Simulation summary

rev-vdW-DF2//r2SCAN+rVV10 gives the reaction N-H* + MoO2Cl2 → N-MoO2Cl* + HCl at a full inhibitor layer of CF3COOH (bound by CF3COOH + NH2* → C2O2F3* + NH3; 3.4 per nm²) on amorphous Si3N4 with surface densities of 4.3 NH2 and 4.3 NH per nm² (lateral cell area: 1.16 nm²) (remark: not checked against measurements; its edge-sharing tetrahedra may be unusually reactive; one patch of a glass that a learned potential made; the slab has a lower form) an energy of the transition state with respect to the separated reactants of 0.76 eV, an activation energy E_a referenced to the adsorbed state of 1.30 eV, an energy of the adsorbed products relative to the separated reactants of 0.48 eV and a reaction energy from the separated reactants to the separated products of 0.30 eV.
r²SCAN predicts that an In atom (bonded to 4 O and 1 H; to 5 O without the defect; 1.98 Å from the defect) at interstitial H (charge -1; as H on metal; nearest metals In at 1.9 Å, In at 2.0 Å, Ga at 3.2 Å, Ga at 3.3 Å and In at 3.3 Å) in a-In–Ga–Zn–O with cation ratio In:Ga:Zn = 2:1:1 (remark: such values missed their lab check, which had only other elements; a learned potential made the glass; usually not the lowest form at this charge; the sign means little, as η is near 1) has a QCC C_Q for In-115 of 328 MHz and an asymmetry parameter of the nuclear quadrupole interaction of 0.95.
optB88-vdW//rev-vdW-DF2 gives c-C(CHCH2)CHCHCHCHCH/Mo(111) (remark: the same calculation in rev-vdW-DF2 missed its lab check on binding energies) a ΔG_ads (harmonic approximation, 200 °C, 10 Pa) of -1.61 eV, a ΔG_ads (harmonic approximation, 300 °C, 10 Pa) of -1.30 eV and a ΔG_ads (harmonic approximation, 400 °C, 10 Pa) of -1.00 eV.
PBEsol predicts that a 6-atom W cluster on monolayer 1T-HfS2 (lowest form found, unreacted with the surface) (remark: the same calculation in r2SCAN+rVV10 missed its lab check; rests on an intact structure that is metastable against reacting with the surface) has an E_b/n relative to isolated adatoms (positive = attractive) of 0.80 eV, an energy required to detach a single atom from the cluster onto the bare surface as an isolated adatom of 1.84 eV, an E_form per atom (vs. bulk metal) of 2.67 eV, a cohesive energy per atom of the adsorbed cluster, including its bonding to the surface, vs. free atoms (positive = bound) of 6.47 eV, a fragmentation energy, N → 4 + 2 atoms, both fragments adsorbed of 3.74 eV and a fragmentation energy, N → 3 + 3 atoms, both fragments adsorbed of 4.07 eV.
B2GP-PLYP-D3(BJ)//ωB97X-D3(BJ) gives the gas-phase dissociative ionization e⁻ + Ir(Me-amd)(cod) → Ir(Me-amd) + cod⁺ + 2 e⁻ (Me-amd: N,N'-dimethylacetamidinato, cod: 1,5-cyclooctadiene) (remark: not checked against measurements) a minimum energy thermochemically required for the reaction at 0 K of 13.84 eV.
PBE0-D3(BJ) predicts that gaseous CH3N(CH3)CH2C(CH3)O has a longest C-N bond length of 1.45 Å.
HSE06 on r2SCAN geometries gives a Zn atom (bonded to 5 O; 2.72 Å from the defect) at interstitial H (charge -1; as H on metal; nearest metals Zn at 1.6 Å, Zn at 1.8 Å, Ga at 2.6 Å, Zn at 2.7 Å and In at 3.2 Å) in InGaZnO4 in the amorphous phase (remark: such values missed their lab check; a learned potential made the glass; usually not the lowest form at this charge; the sign means little, as η is near 1) a ⁶⁷Zn quadrupole coupling constant (C_Q) of 18.4 MHz.
r2SCAN ΔSCF on r2SCAN+rVV10 geometries gives a B atom (in BCl; bonded to Cl, and to 2 O of the surface) of reacted BCl3 (split into BCl (on O) and 2 × Cl (on Zn)) on hydroxylated wz-ZnO(0001) (5.6 μ-OH nm⁻²) (adsorbed at an areal density of 0.92/nm²) (remark: its lab check passed, but had no case like this; the slab has an unscreened polarization field; the slab's own field lowers the top's lines by roughly 0.2 eV against the substrate's; other products may be lower) a B 1s binding energy (referenced to the vacuum level of the adsorbate-free surface, calibrated to one measured line) of 195.81 eV.
CCSD(T)//ωB97X-D3(BJ) predicts that O atom elimination from ClCO upon gas-phase electron capture to leave the CCl⁻ anion (remark: not checked against measurements) has a minimum energy thermochemically required for the reaction at 0 K of 5.98 eV.
BEEF-vdW on rescaled rev-vdW-DF2 geometries gives iodine incorporated substitutionally at one lattice site 2.0 Å into ferromagnetic nickel from its (111) surface (remark: the same calculation in rev-vdW-DF2 missed its lab check on pure metals) a substitution energy with I referenced to HI(g) − ½ H2(g) and Ni to ferromagnetic bulk Ni of 2.40 eV and an E_seg (vs. equivalent site 4.0 Å deep, negative when this site is preferred) of 0.05 eV.
ωB97M-V//ωB97X-D3(BJ) gives gaseous ReO2(OMe) (name: methoxodioxorhenium) a contribution of rhenium 5d atomic orbitals to the molecular orbital holding the excess electron in the relaxed anion of 68 %, a contribution of oxygen 2p atomic orbitals to the molecular orbital holding the excess electron in the relaxed anion of 20 %, a contribution of rhenium 6s atomic orbitals to the molecular orbital holding the excess electron in the relaxed anion of 4 %, a fraction of the excess-electron orbital not spanned by the occupied free-atom shells at the anion equilibrium geometry of 5 % and a r_rms (added-electron orbital, anion at its optimized geometry) of 1.4 Å.
DD-RSH-CAM predicts that B on Ti's site in anatase TiO2 in I41/amd (remark: this method missed its lab check) has a trap level E_t − E_v (3+/2+) of 1.36 eV and a trap depth E_c − E_t (3+/2+) of 3.30 eV.
r2SCAN on r2SCAN+rVV10 geometries gives the reaction Si-C + H2O → Si-OH + H-C of one molecule with one Si-C bond in amorphous silicon oxycarbide with 9% C and no H (modelled as Si42C10O64) (at one 2.05 Å bond picked for a low transition state, with the attacked Si bonded to 2 O and 2 C, and the leaving C to 4 Si at angles of 100°, 101° and 113° to the bond) (remark: not checked against measurements; the glass is a bond-switching model) an initial-state energy (molecule next to the bond) referenced to the free gas and the bare glass of -0.25 eV.
HSE06 on r2SCAN geometries predicts that Nb-doped InGaZnO4 (R3m, 11.1% of In sites substituted, 1.4×10²¹ cm⁻³) (crystal with separate Ga and Zn layers, neutral dopants in a periodic supercell, undoped r2SCAN lattice parameters, C_s site symmetry, without SOC) (remark: not checked against measurements; another form is close in energy, and other methods may prefer it) has a band velocity at the Fermi surface normalized to the undoped band's (corrected for the dopant array's band folding) of 0.92, a Bloch character of the unfolded band at the Fermi energy of 90 %, a proportion of the band's wavefunction weight on Nb sites at E = E_F of 5.5 % and a percentage contribution of the replaced atom to the undoped band at the Fermi level of 2.9 %.
B2GP-PLYP-D3(BJ)//ωB97X-D3(BJ) predicts that gaseous CoF2(NH2) (name: amidodifluorocobalt) (remark: not checked against measurements; a structure keeps a stray imaginary mode; not a one-electron transition, so may not be a spectrum's first strong band) has an anion vertical detachment energy of 3.62 eV.
transition-state theory on optB88-vdW//r2SCAN+rVV10 gives bis(ethylcyclopentadienyl)ruthenium adsorbed on native copper oxide modeled as Cu2O(100) with 5.6 bridging OH nm⁻² (surface cell area 1.43 nm², p = 10 Pa) (remark: not checked against measurements) a log10(equilibrium coverage) of the molecularly adsorbed species at 250 °C, as a fraction of sites and with reactions neglected of -3.3.